Calculated properties

* CsScS2 (No. 160), P_S (site 2 of 2), 1 of 14 replaced: DFT-HSE06 calculated widest gap near the Fermi level 1.136 eV, calculated gap between filled and empty levels 1.036 eV, net spin moment of the cell 1 μB, largest spin moment on one atom 0.504 μB
* RaPo (No. 225), La_Ra, 1 of 16 replaced: DFT-HSE06 calculated widest gap near the Fermi level 2.078 eV, calculated gap between filled and empty levels 0.000 eV